First-principles data

[HSE06] Mo3 Se12 W1 [No. 2]: energy of formation = -0.16 eV per atom